DFT results

Calculations on an ordered monolayer of the thiol C10H5F17S (R-SH → RS* + H*, R = 1H,1H,2H,2H-perfluorodecyl, H* on a surface anion) on clean AlN(10$\bar{1}$0) surface (3.24 molecules/nm², 1 per cell) with rev-vdW-DF2 yield a N$_{gauche}$ in the tails of 0 per cell, a number of adsorbate–surface bonds averaged over the molecules of 2 per molecule and an avg. bond length, adsorbate S to substrate Al of 2.46 Å. Calculations on an ordered monolayer of the amine C4H11N (R-NH2 → RNH2*, R = butyl) on bare Nb(110) surface (4.34 molecules/nm², 1 per cell) with rev-vdW-DF2 yield a N$_{gauche}$ in the tails of 0 per cell, a number of adsorbate–surface bonds averaged over the molecules of 1 per molecule and a distance from the adsorbed molecule's N to the surface Nb it is bonded to of 2.36 Å. With rev-vdW-DF2, we obtain for an ordered monolayer of the sulfonic acid C8H18O3S (R-SO3H → RSO3* + ½ H2, R = octyl) on bare Ag(111) (3.47 molecules per nm², 1 per cell) a N$_{gauche}$ in the tails of 0 per cell, a number of adsorbate–surface bonds averaged over the molecules of 3 per molecule and an avg. bond length, adsorbate O to substrate Ag of 2.36 Å. With rev-vdW-DF2, we obtain for an ordered monolayer of the alcohol C10H5F17O (R-OH → RO* + ½ H2, R = 1H,1H,2H,2H-perfluorodecyl) on bare Mo(110) surface (2.38 molecules/nm², 1 per cell) a N$_{gauche}$ in the tails of 0 per cell, a number of adsorbate–surface bonds averaged over the molecules of 3 per molecule and an avg. bond length, adsorbate O to substrate Mo of 2.20 Å.